Task: estimate the r2SCAN+rVV10 result for the (010) facet of CoP2 in P21/c, No. 14 (d_slab = 11.1 Å).
Answer: surface energy σ 2.1 J/m2

Task: estimate the LDA+SOC result for the (11-20) facet of VGe2Sb in R3m, No. 160 (d_slab = 5.5 Å) (remark: doubtful: it includes the strain energy of another functional's geometry).
Answer: surface energy σ 0.8 J/m2

Task: estimate the PBEsol result for the (110) facet of ScZrGa2 in Pmmm, No. 47 (d_slab = 7.2 Å).
Answer: surface energy σ 1.4 J/m2

Task: estimate the r2SCAN result for the (100) surface of In2NAs in Pmn21 (7.8 Å film).
Answer: surface energy σ 0.4 J/m2

Task: estimate the PBEsol result for the (11-20) facet of NbSi3C4 in R3m, No. 160 (d_slab = 7.8 Å).
Answer: surface energy σ 2.4 J/m2

Q: What does PBEsol give for the (010) facet of TaNb2P3 in Cc, No. 9 (d_slab = 21.1 Å)?
A: The surface energy σ is 2.6 J/m2.

Q: What does PBE give for the (100) facet of LaSi2NbO8 in I-4m2, No. 119 (d_slab = 6.9 Å)?
A: The surface energy σ is 0.4 J/m2.

Q: What does PBEsol give for the (010) facet of ordered Co2Si0.5Ge0.5 in P21/m, No. 11 (d_slab = 3.7 Å)?
A: The surface energy σ is 2.2 J/m2.